Computed values

## InTe, ultrathin sheet, bilayer, 180° twist, Te above a hollow site
r2SCAN+D3(BJ) results
lattice parameter along the a axis: 4.317 Å
average nearest-neighbor distance: 2.814 Å
geometric thickness (center to center of the outermost atoms): 14.42 Å
spacing d between monolayer centers in the bilayer: 8.883 Å

## CoCu (space group P4/mmm), 3 + 3 superlattice
LDA (VWN) results
net spin moment: 0.79 Bohr magnetons per atom

## Ni2BC (space group Pbcm), 2 + 2 superlattice
DFT-PBEsol results
mean atomic volume: 7.9 Å³/atom

## Bi2ScFeO6 (space group R3), 1 + 1 superlattice
DFT (LDA) results
net spin moment: 0.50 Bohr magnetons per atom